Calculated properties

reaction MoO2F2(g) + 1/4 (CH3)3CNH2(g) → Mo(s) + CO2(g) + 1/4 NH3(g) + 2 HF(g)
functional: optB88-vdW//rev-vdW-DF2
remark: this method missed its lab check, putting depositions too far uphill
ΔE_el for the reaction: 2.00 eV
Gibbs free energy of reaction at 200 °C and 1 bar partial pressure of each gas: 0.74 eV
Gibbs free energy of reaction at 300 °C and 1 bar partial pressure of each gas: 0.48 eV
Gibbs free energy of reaction at 400 °C and 1 bar partial pressure of each gas: 0.23 eV

reaction Ru(acac)2(CO)2(g) + 5 H2(g) → Ru(s) + 6 CO(g) + 6 CH4(g), acac: acetylacetonate
functional: RPBE//rev-vdW-DF2
remark: this method missed its lab check, putting depositions too far uphill
ΔE_el for the reaction: -0.15 eV
Gibbs free energy of reaction at 200 °C and 1 bar partial pressure of each gas: -4.80 eV
Gibbs free energy of reaction at 300 °C and 1 bar partial pressure of each gas: -5.79 eV
Gibbs free energy of reaction at 400 °C and 1 bar partial pressure of each gas: -6.75 eV